At the GFN1-xTB (tight binding) level, SnSi$_{7}$C$_{8}$ (space group P3m1, no. 156) ((0001) plane strained biaxially by -0.8%) shows a volume per atom of 11.4 Å³ per atom.
At the DFT (PBEsol) level, In$_{3}$As$_{2}$Sb (space group P3m1, no. 156) shows a bulk elastic modulus of 50 GPa.